DFT results

Ag2CuGaS4 (space group I-4) | DFT-r2SCAN | N(E_F) 0.81 per eV per atom
Mg2Pt5In (space group Pbam) | DFT-r2SCAN | N(E_F) 0.36 per eV per atom